* potassium calcium fluoride (No. 62): r2SCAN+rVV10 crystallographic density D_x 2.78 g/cm3, E_compound − E_competing phases 8 meV/atom, cohesive energy of the solid 4.91 eV atom⁻¹; vs experiment: KCaF3 (Pnma): density 2.67 g/cm³ (single crystal, laser host, lightly Yb-doped)